crystal  system  theory  O–C bond length [angstrom]  O–Si bond length to the surface [angstrom]  height relative to the topmost heavy atom of the surface before adsorption [angstrom]
bare Si(100), with buckled dimers (p(2×2))  O atom (bonded to C, and to Si of the surface) of intact adsorbed CO2, coverage 0.85 per nm²  r2SCAN+rVV10  1.38  1.73  1.3